{"formula": "Hf(NMe2)4 adsorbed on Ge(100)-(2×1), with one SH and one H on each dimer, and every SH on the same side of the row", "case": "coverage 0.78 per nm², intact", "xc": "r2SCAN+rVV10", "remark": "at best metastable, as a reacted form is lower in r2SCAN+rVV10", "shortest nonbonded distance from adsorbate H to surface Ge [Å]": 2.99, "largest change in Hf-N bond length on adsorption [Å]": 0.016}